First-principles data

SiO2(101) (α-cristobalite, 4.9 single silanols/nm²), band of the bend of CH bonded to two C and Hf (the 6th highest in wavenumber of 6 such; 3 modes per cell) at the reacting site after the step O-H* + HfCp(NMe2)3 → O-Hf(C5H5)(NMe2)2* + HNMe2, slab model with a cell area of 1.6 nm² by r²SCAN+rVV10 (remark: such values missed their lab check in r2SCAN+rVV10; the product may have lower forms) → harmonic band position averaged over modes with intensities as weights 818 cm⁻¹, harmonic freq. (deuterated, H → D) 635 cm⁻¹
Si(100)-(2×1):H,NH2 (one of each per dimer, NH2 at the same end of every dimer in a row), band of the Hf-N stretch of NH bonded to Hf and Si (mixed with the skeletal bend at Si bonded to N and three Si; one mode per cell) at the reacting site after the step N-H* + HfCl4 → N-HfCl3* + HCl, slab model with a cell area of 1.2 nm² by r²SCAN+rVV10 (remark: the product may have lower forms) → ω_harm 588 cm⁻¹, harmonic freq. (deuterated, H → D) 542 cm⁻¹
β-Si3N4(0001) with 6.0 NH2 and 6.0 NH per nm², band of the scissor of NH2 bonded to Si (6 modes per cell) at the reacting site after the step N-H* + MoCl5 → N-MoCl4* + HCl, 1.5 nm² cell by rev-vdW-DF2 (remark: such values missed their lab check in r2SCAN+rVV10; the product may have lower forms) → harmonic band position averaged over modes with intensities as weights 1504 cm⁻¹
α-Al2O3(0001) (hydroxylated, bridging OH: 15.3 nm⁻²), band of the antisymmetric C-H stretch of CH3 bonded to N (the higher in wavenumber of 2 such; 2 modes per cell) at the reacting site after the step O-H* + SiMe2(NMe2)2 → O-SiMe2(NMe2)* + HNMe2, slab model with a cell area of 1.4 nm² by DFT (PBEsol) (remark: such values missed their lab check in r2SCAN+rVV10; the product may have lower forms) → harmonic band position averaged over modes with intensities as weights 3029 cm⁻¹
hydroxylated (-111) face of monoclinic-phase HfO2 with singly coordinated OH at 2.3 nm⁻² and bridging OH at 2.3 nm⁻², band of the skeletal bend at Hf bonded to five O (mixed with the Hf-O stretch of O bonded to C and two Hf; the lower in wavenumber of 2 such; 2 modes per cell) at the reacting site after the step O-H* + Hf(OMe)4 → O-Hf(OMe)3* + MeOH, slab model with a cell area of 1.3 nm² by r²SCAN+rVV10 (remark: such values missed their lab check in r2SCAN+rVV10; the product may have lower forms; less sure, as it couples to atoms that were held) → harmonic band position averaged over modes with intensities as weights 342 cm⁻¹, harmonic freq. (deuterated, H → D) 328 cm⁻¹
gaseous CBrI⁻, doublet, anion of: bromoiodomethylene by ωB97X-D3(BJ) → harmonic wavenumber of normal mode 1 of 3 in order of increasing frequency 129 cm⁻¹, harmonic wavenumber of normal mode 2 of 3 in order of increasing frequency 429 cm⁻¹, harmonic wavenumber of normal mode 3 of 3 in order of increasing frequency 486 cm⁻¹